Calculated properties

Within r²SCAN ΔSCF, a complex of S at a substitutional site and Se at a substitutional site in Si (silicon) (charge 0, atom: S with 3 Si at 2.30 Å, part of the defect) (remark: such values missed their lab check, which had only other elements; one k-point can split like atoms by about 0.3 eV) is found to have an initial-state term of ΔE_B(S 2p) (reference: S on the Si site, defect charge 0) of -0.74 eV.